Calculated properties

PBE gives ordered GaP0.5As0.25Sb0.25(11-20) (R3m, #160) (10.2-Å-thick slab) a specific surface energy of 0.50 J/m².
PET-OMAD-S (machine-learned potential) predicts that the (110) surface of B2 HfRu (Pm-3m) (11.5 Å film) has a specific surface energy of 2.34 J/m².
Measurements on CaO (Fm-3m) find a mean surface energy of 1.37 J/m² (296 K, surface enthalpy from heat of dissolution of powder, heat of solution calorimetry). rigid-ion Morse (force field) predicts that CaO(110) (5.1-Å-thick slab) has a specific surface energy of 1.48 J/m².
MACE-MPA-0 (machine-learned potential) gives MnP-type CrP(010) (Pnma, #62) (9.1-Å-thick slab) a specific surface energy of 1.93 J/m².
r2SCAN gives CrSi2(110) (I4/mmm, #139) (6.5-Å-thick slab) (remark: doubtful: it includes the strain energy of another functional's geometry) a specific surface energy of 2.17 J/m².
RPBE gives the (10-10) surface of WTiN2 (P-3m1) (9.9 Å film) (remark: doubtful: it includes the strain energy of another functional's geometry) a specific surface energy of 0.91 J/m².
PBE gives Cr2Nb2CN(110) (P4mm, #99) (6.4-Å-thick slab) (remark: doubtful: it includes the strain energy of another functional's geometry) a specific surface energy of 1.99 J/m².
PBE gives Ga2NAs(11-20) (R3m, #160) (7.1-Å-thick slab) a specific surface energy of 0.17 J/m².
MACE-MPA-0 (machine-learned potential) predicts that RuO2(001) (P42/mnm, #136) (4.7-Å-thick slab) has a specific surface energy of 1.74 J/m².
rigid-ion Morse (force field) predicts that ilmenite SnZnO3(0001) (14.3-Å-thick slab) has a specific surface energy of 0.87 J/m².
MACE-MPA-0 (machine-learned potential) predicts that the (110) surface of Heusler ScCu2In (Fm-3m) (8.9 Å film) has a specific surface energy of 1.16 J/m².
PBEsol predicts that ordered Ta0.5Nb0.5C(11-20) (R-3m, #166) (4.7-Å-thick slab) has a specific surface energy of 3.64 J/m².
PET-OMat-S (machine-learned potential) predicts that the (100) surface of Ti5VN6 (C2/m) (12.6 Å film) has a specific surface energy of 0.97 J/m².
MEAM (force field) predicts that the (001) surface of Fe3Ni2 (Immm) (13.1 Å film) has a specific surface energy of 2.19 J/m².
PET-OMAD-S (machine-learned potential) predicts that h-Al2Ti(010) (12.2-Å-thick slab) has a specific surface energy of 1.69 J/m².
PBE gives δ′-Ti2N(001) (I41/amd, #141) (11.0-Å-thick slab) (remark: doubtful: it includes the strain energy of another functional's geometry) a specific surface energy of 1.88 J/m².
PBEsol predicts that NiPdSi2(010) (Pmmn, #59) (4.9-Å-thick slab) has a specific surface energy of 1.58 J/m².
PBE gives AlSc2N3(001) (I4/mmm, #139) (6.5-Å-thick slab) a specific surface energy of 0.91 J/m².
PET-OMAD-S (machine-learned potential) gives the (11-20) surface of Ge2Si3C3Sn2 (R3m) (5.4 Å film) a specific surface energy of 1.02 J/m².
MACE-MPA-0 (machine-learned potential) gives Li2LuMg(110) (Fm-3m, #225) (12.5-Å-thick slab) a specific surface energy of 0.72 J/m².
r2SCAN+rVV10 gives the (001) surface of Ni3Bi4 (C2/m) (16.3 Å film) (remark: doubtful: it includes the strain energy of another functional's geometry) a specific surface energy of 0.31 J/m².
r2SCAN predicts that MgAgAs-type SnAuSc(110) (6.9-Å-thick slab) has a specific surface energy of 1.44 J/m².
LDA predicts that the (100) surface of Co2NiSi6 (Immm) (5.7 Å film) (remark: doubtful: it includes the strain energy of another functional's geometry) has a specific surface energy of 2.02 J/m².
PBE gives the (111) surface of Zr3Al (Pm-3m) (10.1 Å film) a specific surface energy of 1.71 J/m².
LDA predicts that the (10-10) surface of NiAs-type SnCu (P63/mmc) (3.5 Å film) has a specific surface energy of 0.91 J/m².
PBE predicts that Sb2InP3(11-20) (P-6m2, #187) (7.0-Å-thick slab) has a specific surface energy of 0.14 J/m².
PBEsol predicts that NiCoSi2(001) (P21, #4) (13.3-Å-thick slab) has a specific surface energy of 1.53 J/m².
r2SCAN predicts that SnCu2S3(010) (Cc, #9) (5.8-Å-thick slab) (remark: doubtful: it includes the strain energy of another functional's geometry) has a specific surface energy of 0.50 J/m².
PET-OMat-S+D3(BJ) (machine-learned potential) gives LiAuTe4(010) (P2/c, #13) (4.4-Å-thick slab) a specific surface energy of 0.39 J/m².
LDA gives Cd2HgS2Se(11-20) (P3m1, #156) (4.3-Å-thick slab) (remark: doubtful: it includes the strain energy of another functional's geometry) a specific surface energy of 0.35 J/m².
PBE+D3 gives the (001) face of high-temperature clinoenstatite (MgSiO3) (7.4-Å-thick slab) (remark: doubtful: it includes the strain energy of another functional's geometry) a specific surface energy of 1.44 J/m².
PBE+D3(BJ) predicts that tetragonal GeO2(100) (4.4-Å-thick slab) (remark: doubtful: it includes the strain energy of another functional's geometry) has a specific surface energy of 1.07 J/m².